{"formula": "(101)-oriented α-cristobalite SiO₂ with a single-silanol surface concentration of 4.9 × 10¹⁴ cm⁻²", "case": "Cl atom (in AlCl3HHfO2; bonded to Hf; one of 2 alike) of the adsorbed product of the step Al-O-H* + HfCl4 → Al-O-HfCl3* + HCl (earlier: AlMe3 monomer binds at O-H and loses Me as CH4, then H2O replaces the grafted group's Me with OH, releasing CH4 (twice)), adsorbate coverage of 0.61 per nm²", "xc": "r²SCAN ΔSCF on r²SCAN+rVV10 geometries", "remark": "its lab check passed, but had no case like this; the product may have lower forms", "Cl 2p3/2 core-level binding energy (CLBE, from the surface's pre-adsorption vacuum level, aligned to one measured peak) [eV]": 204.33}